Computed values

PBEsol gives zinc-blende HgTe (remark: doubtful) a longitudinal speed of sound in a polycrystal of 2.702 km/s, a transverse speed of sound in a polycrystal of 1.209 km/s and an elastic Debye temperature of 124.6 K. When it is measured, the longitudinal speed of sound is 2.76 km/s (298 K) and the Debye temperature is 142 K (zinc blende, from elastic constants).

MACE-MPA-0+D3(BJ) (machine-learned potential) gives zinc-blende GeC (F$\bar{4}$3m, no. 216) a longitudinal speed of sound in a polycrystal of 7.525 km/s, a transverse speed of sound in a polycrystal of 4.391 km/s and an elastic Debye temperature of 631.3 K.